ZrCuInAl (Pmmm); HSE06; calculated band gap: 0.00 eV
LaInO3 (P63/mmc), -2% uniaxial strain along [11-20]; DD-PBE0; calculated smallest direct gap: 4.586 eV
MnGa2S2Se2 (P1); M08-HX; calculated band gap: 5.30 eV
Ba4MgSe5 (R-3m); PBEsol; elastic constant C13: 32.98 GPa; elastic constant C33: 66.60 GPa; elastic constant C44: 31.12 GPa; Poisson's ratio (Hill average): 0.299; longitudinal speed of sound in a polycrystal: 3.722 km/s; transverse speed of sound in a polycrystal: 1.994 km/s
AgCuHfMgTe4 (I-4, No. 82); PBEsol; shear modulus (Hill average): 9.90 GPa; Young's modulus (Hill average): 27.77 GPa; highest zone-centre vibration of the computed cell: 230.4 cm⁻¹; energy of mixing from MgCu2HfTe4 and MgAg2HfTe4 in the I-42m structure: -2.492 meV/atom; Poisson's ratio (Hill average): 0.403; longitudinal speed of sound in a polycrystal: 3.190 km/s
Ga5SbAs4 (I-4m2); r2SCAN+D4+SOC; mean electron mass: 0.04 electron masses
CuRhTi (C2/c, No. 15), biaxial ε∥ = +3%, (010) plane; MACE-MPA-0 (machine-learned potential); energy relative to the unstrained cell: 23.31 meV/atom; mean in-plane stress, positive in tension: 8.398 GPa
F6MgSi (Fm-3m, No. 225); PBEsol; energy of formation: -3.36 eV per atom
SeTe2Zr3 (R32, No. 155); vdW-DF-C09; bulk modulus: 108 GPa
Au8Cu3Mn (C2/m, No. 12); r²SCAN; mean distance from Cu to its 12 nearest neighbours: 2.765 Å; mean distance from Mn to its 12 nearest neighbours: 2.775 Å
arsenopyrite-type AsFeTe, uniaxial strain ε = -2% along [010]; HISS; lowest optical phonon at the zone centre (negative if imaginary): 111.7 cm⁻¹
Cd2HgTe4Zn (Pm, No. 6); Stillinger-Weber (force field); transverse speed of sound in a polycrystal: 1.709 km/s; elastic Debye temperature: 178.7 K
RhCuAl2 (P63mc); PBEsol; lowest optical phonon at the zone centre (negative if imaginary): 76.58 cm⁻¹; resistivity from phonons at 300 K (in the basal plane): 10.26 μΩ cm; resistivity from phonons at 300 K (along c): 15.27 μΩ cm; electron-phonon coupling constant λ: 0.370; electrons' mean free path at 300 K: 9.156 nm
As6Ga5In3P2 (R3m, No. 160); HSE06; calculated smallest direct gap: 0.652 eV
F4K2Nb (I4/mmm, No. 139); HSE06 (remark: doubtful: it relaxed to a cell whose proportions differ from the given one's by over 8%); volume: 18.4 Å³ per atom
As2CsKMg2 (P4mm, No. 99); PET-OMat-S+D3(BJ) (machine-learned potential) (remark: without LO-TO splitting); top optical phonon: 291 cm⁻¹
Mg5Se6Zn (Cm, No. 8); HSE06; hole mass (harmonic mean over directions): 0.521 m_e; energy of mixing from MgSe and ZnSe in the R3m structure: 6.428 meV/atom
Ag2F6Ti (P-31m, No. 162); HSE06; volume: 15.1 Å³ per atom
Ga2NiZr6 (P-62m, No. 189), at p = 6 GPa; PET-MAD-S 1.6 (machine-learned potential); volume: 18.9 Å³ per atom
Mn3Ni2 (Immm, No. 71); OFR2 (remark: doubtful: it includes the strain energy of another functional's geometry); energy of formation: 0.13 eV per atom
Ge2MoNi2Pd (P4mm, No. 99), uniaxial ε_[001] = -1.5%, ε⊥ = 0; rev-vdW-DF2; density of states within about 0.2 eV of the Fermi level: 0.814 states/eV per atom
C2SSiZr4 (P-6m2, No. 187); r²SCAN; energy of formation: -1.22 eV per atom
SrRu2O6 (P-31m); vdW-DF3-opt2; lowest optical phonon at the zone centre (negative if imaginary): 103.6 cm⁻¹
CaSnS3 (Pnma); r²SCAN; volume: 22.4 Å³ per atom